{"compound": "(101) surface of α-cristobalite SiO2 with 4.9 Q³ silanols/nm²", "system": "band of the O-H stretch of OH bonded to Hf (the 2nd highest in wavenumber of 3 such; one mode per cell) at the reacting site before the step Hf-O-H* + Ti(OMe)4 → Hf-O-Ti(OMe)3* + MeOH (earlier: HfCl4 binds at O-H and loses Cl as HCl, then H2O replaces the grafted group's Cl with OH, releasing HCl (three times)), cell area 1.6 nm²", "method": "rev-vdW-DF2", "remark": "such values missed their lab check in r2SCAN+rVV10", "ω_harm [cm⁻¹]": 3728}
{"compound": "monoclinic HfO2", "system": "niobium–vacancy complex (Nb(Hf)–V(O)), charge -2, spin 1/2, on the O site with 4 Hf at a mean 2.20 Å, about C1 symmetry, nucleus: Hf with 6 O at 2.01 to 2.31 Å, 3.1 Å from the atom with the most spin", "method": "r²SCAN on HSE06 geometries", "spin density integrated over the atom's Voronoi cell [electrons]": -0.022}
{"compound": "three-step thermal ALD cycle Ru(dmpd)2 → O3 → H2 depositing Ru on Ru(10-11)", "system": "doses: 10 Pa for 2 s then 100 Pa for 10 s then 100 Pa for 10 s, with 5 s purges, dmpd: 2,4-dimethylpentadienyl", "method": "a mean-field microkinetic model on optB88-vdW//rev-vdW-DF2 (worse than guessing on published processes)", "remark": "this model missed its lab check; the model has no sink for the precursor's carbon, so any that stays limits growth; saturation is unsure, as dense layers rebuild the surface; self-limited growth; the cycles swing, perhaps falsely, and their mean is taken", "net Ru loading per cycle at T = 100 °C [atoms/nm²]": 1.1}
{"compound": "polar orthorhombic (Pca21) Hf0.5Zr0.5O2 with Y on 9.38% of the cation sites and V on 9.38% of the cation sites", "system": "stress-free, one quasi-random Hf13Zr13Y3V3O64 cell, single domain, axis 1 the long one and 3 along the polarization as counted from fluorite", "method": "r2SCAN", "remark": "not checked against measurements; the polar phase is strongly distorted; uncertain, as one strain is very soft", "piezoelectric charge constant d31 [pm/V]": -11.8, "piezoelectric charge constant d32 [pm/V]": -6.5, "piezoelectric charge constant d15 [pm/V]": -73.5, "piezoelectric charge constant d24 [pm/V]": 8.6}
{"compound": "diamond(111), with one H on each top C atom, after adsorbing 2.3 HF per nm²", "system": "0.88 nm² surface cell", "method": "r²SCAN+rVV10", "remark": "a rebuilt layer, which a real surface needn't reach", "avg. Bader partial charge prior to modification, surface C binding 1 added F [e]": 0.02, "mean net atomic charge (Bader) after modification, surface C with 1 added F neighbours [e]": 0.34, "initial mean bond distance to back-bonded C neighbours, intact bonds, for surface C that takes up 1 added F [angstrom]": 1.532, "mean interatomic distance along intact C–C back bonds in the modified surface, for surface C binding 1 added F [angstrom]": 1.575}
{"compound": "hexagonal NbN", "space_group": "P-6m2, #187", "system": "Ta impurity, rich limits from the elemental reference phases or the onset of spontaneous vacancy formation, neglecting secondary compound phases", "method": "optB86b-vdW on r²SCAN geometries", "remark": "the same calculation in r2SCAN missed its lab check", "equilibrium activation energy Q for diffusion via Nb vacancies in the Nb-rich limit, measured from its lowest-energy site [eV]": 6.84, "N-rich equilibrium activation enthalpy of diffusion via V_Nb, with its most stable site as the zero of energy [eV]": 4.17}
{"compound": "monoclinic ZrO2", "space_group": "P21/c", "system": "interstitial C, net spin 1 μB at charge -1 and 0 μB at charge -2, in a metastable form at charge -1", "method": "DD-r²SCAN", "remark": "one charge is never the lowest (negative U); such values missed their lab check", "energy released on relaxing charge state -1 from the equilibrium geometry of charge state -2 to its own [eV]": 1.11, "Huang–Rhys factor in charge state -1, starting from the geometry of charge state -2": 27, "ħω_eff, charge state q = -1, along the -1/-2 configuration coordinate [meV]": 35, "energy released on relaxing charge state -2 from the equilibrium geometry of charge state -1 to its own [eV]": 1.14, "Huang–Rhys factor in charge state -2, starting from the geometry of charge state -1": 24, "ħω_eff, charge state q = -2, along the -1/-2 configuration coordinate [meV]": 41}
{"compound": "(2×1)-reconstructed Ge(100) surface with each dimer atom capped by a single H", "system": "etch step (*Ge)2(*GeH)Ge• + CCl4(g) → (*Ge)2(*GeH)GeCl + CCl3(g) (the dangling bond taking Cl from CCl4), 1.28 nm² surface cell", "method": "rev-vdW-DF2//r²SCAN+rVV10", "remark": "not checked against measurements", "reactant adsorption energy (negative if bound) [eV]": -0.32, "ΔE_rxn with reactants and products at infinite separation [eV]": -0.73, "ΔE_rxn from isolated reactants to adsorbed products (before desorption) [eV]": -0.97, "desorption energy of the gas-phase product [eV]": 0.23}